bare α-quartz SiO2(0001), closed by siloxane bridges, gain peak (mostly the antisymmetric deformation of CH3 bonded to N; the lower in wavenumber of 2 such) in the infrared difference spectrum (after less before, reacting groups only, field normal to the surface, 20 cm-1 line width) of the step SiMe3(NMe2) → SiMe3* + NMe2*, 1.4 nm² cell by r²SCAN+rVV10 (remark: not checked against measurements; the product may have lower forms) -> IR band strength gained per cell, quoted for a single line with the same peak height 5.6 km/mol
uncovered (110) face of molybdenum, gain peak (mostly the umbrella of CH3 bonded to three Mo) in the infrared difference spectrum (after less before, reacting groups only, field normal to the surface, 20 cm-1 line width) of the step GaMe3 → GaMe2* + Me*, 1.1 nm² cell by r²SCAN+rVV10 (remark: not checked against measurements; the product may have lower forms) -> IR band strength gained per cell, quoted for a single line with the same peak height 11 km/mol